Task: estimate the LAK on r2SCAN geometries result for a Zn atom (bonded to 4 O; 2.57 Å from the defect) at interstitial H (charge -1; as a hydroxyl; nearest metals Ga at 2.4 Å, Zn at 2.6 Å, Zn at 2.7 Å, Zn at 3.1 Å and Ga at 3.2 Å) in gallium zinc oxide (amorphous, 2 Ga per 1 Zn) (remark: such values missed their lab check; a learned potential made the glass; metals trap two of the electrons).
Answer: quadrupole coupling C_Q of ⁶⁷Zn 19.0 MHz

Q: What does HSE06 on r2SCAN geometries give for a Zn atom (bonded to 4 O; 2.90 Å from the defect) (the lower in coupling of 2 such) at interstitial H (charge -1; as H on metal; nearest metals Zn at 1.7 Å, Zn at 1.8 Å, Zn at 2.9 Å, Zn at 2.9 Å and In at 3.1 Å) in amorphous InGaZnO_x (In/Ga/Zn molar ratio 5/1/6) (remark: such values missed their lab check; a learned potential made the glass; usually not the lowest form at this charge)?
A: The quadrupole coupling C_Q of ⁶⁷Zn is -12.5 MHz.

Task: estimate the HSE06 on r2SCAN geometries result for a Zn atom (bonded to 4 O; 3.96 Å from the defect) at interstitial H (charge +1; as a hydroxyl; nearest metals Zn at 2.2 Å, Ga at 2.5 Å, Zn at 2.5 Å, Zn at 2.9 Å and Ga at 3.0 Å) in gallium zinc oxide (amorphous, 1 Ga per 2 Zn) (remark: such values missed their lab check; a learned potential made the glass; the sign means little, as η is near 1).
Answer: quadrupole coupling C_Q of ⁶⁷Zn -11.6 MHz

Q: What does HSE06 on r2SCAN geometries give for a Zn atom (bonded to 3 O at 1.89 to 1.93 Å) in amorphous In-Zn oxide (In:Zn = 1:5) (defect-free, quenched sample 6) (remark: such values missed their lab check; a learned potential made the glass)?
A: The quadrupole coupling C_Q of ⁶⁷Zn is 51.5 MHz.

Task: estimate the LAK on r2SCAN geometries result for a Zn atom (bonded to 3 O and 1 H; to 4 O without the defect; 1.75 Å from the defect) at interstitial H (charge -1; as H on metal; nearest metals Ga at 1.6 Å, Zn at 1.7 Å, Zn at 2.7 Å, Ga at 2.7 Å and Ga at 3.2 Å) in amorphous Ga-Zn oxide (Ga:Zn = 1:1) (remark: such values missed their lab check; a learned potential made the glass; usually not the lowest form at this charge; includes a lasting rearrangement of the glass).
Answer: quadrupole coupling C_Q of ⁶⁷Zn 33.2 MHz

Task: estimate the LAK on r2SCAN geometries result for a Zn atom (bonded to 4 O; to 3 O without the defect; 3.52 Å from the defect) at interstitial H (charge -1; as a hydroxyl; nearest metals Zn at 2.4 Å, Zn at 2.5 Å, Zn at 2.6 Å, Zn at 2.8 Å and In at 3.3 Å) in indium zinc oxide (amorphous, 1 In per 1 Zn) (remark: such values missed their lab check; a learned potential made the glass; it may ionize in a larger cell; metals trap two of the electrons, and in HSE06 such forms are almost never as stable as charge +1).
Answer: quadrupole coupling C_Q of ⁶⁷Zn 35.7 MHz

Task: estimate the r2SCAN result for a Zn atom (bonded to 5 O at 1.99 to 2.17 Å) in amorphous InGaZnO_x (In/Ga/Zn molar ratio 1/4/1) (quenched sample no. 7, free of defects) (remark: such values missed their lab check; a learned potential made the glass; the sign means little, as η is near 1).
Answer: quadrupole coupling C_Q of ⁶⁷Zn -8.8 MHz and field-gradient asymmetry η 0.97

Task: estimate the r2SCAN result for a Zn atom (bonded to 4 O at 1.96 to 2.01 Å) (the higher in coupling of 2 such) in gallium zinc oxide (amorphous, 1 Ga per 5 Zn) (quenched sample no. 7, free of defects) (remark: such values missed their lab check; a learned potential made the glass).
Answer: quadrupole coupling C_Q of ⁶⁷Zn 19.2 MHz and field-gradient asymmetry η 0.17